DFT results

## orthorhombic iron pernitride (Pnnm)
HSE results
density of states within about 0.2 eV of the Fermi level: 0.154 states/eV per atom
largest spin moment on one atom: 0.004 μB

## orthorhombic Al$_{2}$Ga$_{3}$InSb$_{6}$ (Pmm2)
DFT-LDA results
remark: doubtful: the gap is so narrow that the bands may be inverted
electron effective mass: 0.03 electron masses

## orthorhombic Ni$_{2}$W (Immm), (001) biaxial strain, ε = -1%
optB88-vdW results
density of states within about 0.2 eV of the Fermi level: 0.591 states/eV per atom
mean Fermi velocity: 4.209 10⁵ m/s

## tetragonal Cu$_{2}$CaSiS$_{4}$ (I$\bar{4}$2m), uniaxially strained by +0.8% along [100]
r²SCAN results
energy relative to the unstrained cell: 0.176 meV/atom
uniaxial stress, positive in tension: 0.369 GPa

## cubic nickel monoxide (Fm$\bar{3}$m)
TASK results
remark: not the ground state
magnetic moment: 1.0 μB per atom

## Ti3Sn (Pm-3m), -1.6% biaxial strain in the (001) plane
HSE results
remark: without LO-TO splitting
highest zone-center phonon: 272 cm⁻¹

## hexagonal Co$_{6}$AlP$_{4}$ (P$\bar{6}$m2)
PET-OMat-S (machine-learned potential) results
volume: 11 Å³ per atom

## Ba2SrCl6 (P-62m)
r²SCAN+D3(BJ)-ATM results
remark: without LO-TO splitting
highest zone-center phonon: 233 cm⁻¹